DFT results

Task: estimate the r2SCAN-D4/SMD//B3LYP-D4 result for Si–O scission in SiO2 by F⁻(aq) with NH4⁺(aq) (cluster model: SiF3-OSi(OH)3) (3 extra explicit H2O, [preassociated etchant] = 1 M, associative mechanism) (remark: this method missed its lab check).
Answer: relative Gibbs energy of the pre-reactive complex (25 °C, separated reactants as zero) -1.0 kJ/mol, Gibbs energy of activation Δ‡G for TS1 measured from the isolated reactants (formation of the Si-F bond, 25 °C) 4.1 kJ/mol, relative Gibbs energy of intermediate 1 (adduct, 25 °C, separated reactants = 0) -40.0 kJ/mol, relative free energy of TS2 at 25 °C (Si-O bond formation, separated reactants taken as zero) -17.7 kJ/mol, Gibbs free energy of the second intermediate (adduct) relative to the separated reactants at 25 °C -33.6 kJ/mol and Gibbs energy of the third reaction intermediate (adduct) minus the summed Gibbs energies of the individual reactants at 25 °C -8.7 kJ/mol